Computed values

Au-Cu-Al compound Au2CuAl in Cm, monoclinic / DFT-r2SCAN / unscreened plasma energy of free electrons: 7.46 eV / least unscreened plasma energy over polarisations: 6.89 eV / plasmonic quality −ε1/ε2 at 633 nm: 0.94 / sunlight absorbed by an opaque piece: 28 % / daylight through a 10 nm film: 30 % / width of hyperbolic range: 0.00 eV
Fe5Ga2Si in I4/mmm / DFT-r2SCAN / bulk modulus: 155 GPa
K2CdPb in Cmcm / DFT-r2SCAN / shear modulus: 8.3 GPa / Young's modulus: 20.9 GPa / Poisson ratio: 0.25 / density: 4.26 g/cm³ / hydrostatic bulk modulus: 14.0 GPa / universal anisotropy index: 1.0
Ba-Mg compound Ba2Mg17 in R-3m, rhombohedral / DFT-r2SCAN / elastic constant (C11): 64.2 GPa / elastic constant (C12): 18.6 GPa / elastic constant (C13): 13.7 GPa / elastic constant (C33): 70.5 GPa / elastic constant (C44): 20.4 GPa / elastic constant (C14): -1.0 GPa
Sc6CN2S3 in C2/m, monoclinic / DFT-HSE06 / calculated band gap: 0.00 eV
Tl2TiS3 (thallium titanium sulfide) in P2_1/m, monoclinic / r²SCAN+rVV10 / electron mass within layers: 1.3 m_e / electron density of states mass: 3.1 m_e / effective density of conduction states at 300 K: 1.4e+20 per cm³ / distance to the next conduction band: 0.06 eV / hole mass: 0.47 m_e / hole mass within layers: 0.36 m_e
Ca2LaInTe4 (calcium lanthanum indium telluride) in P2/m, monoclinic / r²SCAN+rVV10 / mean Bader basin volume (Ca): 15.2 Å³ / mean Bader basin volume (La): 24.1 Å³ / mean Bader basin volume (In): 27.7 Å³ / mean Bader basin volume (Te): 47.3 Å³
SrMnFeAs2 (strontium manganese iron arsenide) in I-4m2, tetragonal / DFT-r2SCAN / bulk modulus: 56 GPa